Within r2SCAN+U, monoclinic KTl2PuBr6 (P21/c) is found to have a fully spin-polarised energy range at the top of the valence band of 0.61 eV and a conduction band edge splitting ΔEc between spin channels of 1.60 eV.
triclinic Ba4UPu3O12 (P-1) was studied in r2SCAN+U, where its fully spin-polarised energy range at the top of the valence band equals 2.39 eV and its conduction band edge splitting ΔEc between spin channels equals 1.10 eV.
Within r2SCAN+U, triclinic Fe7Ti5O18 (P1) is found to have a fully spin-polarised energy range at the top of the valence band of 1.09 eV and a conduction band edge splitting ΔEc between spin channels of 0.54 eV.
Within r2SCAN+U, monoclinic BaWF6 (C2/m) is found to have a fully spin-polarised energy range at the top of the valence band of 3.54 eV and a conduction band edge splitting ΔEc between spin channels of 1.01 eV.
Within r2SCAN+U, Mn23FeO32 (P-1) is found to have a fully spin-polarised energy range at the top of the valence band of 0.24 eV and a conduction band edge splitting ΔEc between spin channels of 0.03 eV.
Within r2SCAN, Ba3ScGa2O8 (C2/m) is found to have a fully spin-polarised energy range at the top of the valence band of 0.01 eV and a conduction band edge splitting ΔEc between spin channels of 3.19 eV.
monoclinic UCl2F2 (C2/m) was studied in r2SCAN+rVV10, where its fully spin-polarised energy range at the top of the valence band equals 2.19 eV and its conduction band edge splitting ΔEc between spin channels equals 0.61 eV.
Within r2SCAN, trigonal Eu2H3I (P-3m1) is found to have a fully spin-polarised energy range at the top of the valence band of 2.07 eV and a conduction band edge splitting ΔEc between spin channels of 0.60 eV.
Within r2SCAN+rVV10, monoclinic USnSe3 (P21/m) is found to have a fully spin-polarised energy range at the top of the valence band of 0.01 eV and a conduction band edge splitting ΔEc between spin channels of 0.97 eV.
O3-type sodium chromium disulfide (R-3m) was studied in r2SCAN, where its fully spin-polarised energy range at the top of the valence band equals 0.10 eV and its conduction band edge splitting ΔEc between spin channels equals 0.29 eV.
Within r2SCAN+U, monoclinic Cs3PuO4(OH)2·3H2O (C2/c) is found to have a fully spin-polarised energy range at the top of the valence band of 0.19 eV and a conduction band edge splitting ΔEc between spin channels of 0.09 eV.
tetragonal CaNiF4 (I4/mcm) was studied in r2SCAN+U, where its fully spin-polarised energy range at the top of the valence band equals 0.32 eV and its conduction band edge splitting ΔEc between spin channels equals 1.79 eV.
Within r2SCAN+rVV10, monoclinic Rb2Pu2ZrSe6 (C2/m) is found to have a fully spin-polarised energy range at the top of the valence band of 1.28 eV and a conduction band edge splitting ΔEc between spin channels of 0.47 eV.
orthorhombic U(BH4)4 (Cmcm) was studied in r2SCAN+rVV10, where its fully spin-polarised energy range at the top of the valence band equals 2.01 eV and its conduction band edge splitting ΔEc between spin channels equals 0.99 eV.
triclinic Bi2V3(PO4)6 (P1) was studied in r2SCAN+U, where its fully spin-polarised energy range at the top of the valence band equals 1.26 eV and its conduction band edge splitting ΔEc between spin channels equals 0.88 eV.
triclinic C28H30N4NiO8 (P-1) was studied in r2SCAN+rVV10, where its fully spin-polarised energy range at the top of the valence band equals 0.49 eV and its conduction band edge splitting ΔEc between spin channels equals 0.00 eV.